Calculations on In on Zn's site next to a vacancy of Se in zinc-blende ZnSe (F-43m) (charge -1) with r2SCAN meta-GGA (remark: such values missed their lab check, which had only other elements) yield an initial-state Zn 2p core-level binding energy shift relative to the pristine crystal for an atom 2.8 Å from the defect center of -0.18 eV, an initial-state Se 3d core-level binding energy shift relative to the pristine crystal for an atom 2.9 Å from the defect center of -0.42 eV, a ΔE_B(Zn 2p) relative to the perfect crystal (initial state, mean of 2 atoms 2.9 Å from the defect centre) of -0.52 eV, a ΔE_B(Se 3d) relative to the perfect crystal (initial state, mean of 2 atoms 3.0 Å from the defect centre) of -0.43 eV, a ΔE_B(Se 3d) relative to the perfect crystal (initial state, mean of 2 atoms 4.0 Å from the defect centre) of -0.45 eV and a ΔE_B(Zn 2p) relative to the perfect crystal (initial state, mean of 2 atoms 4.1 Å from the defect centre) of -0.28 eV.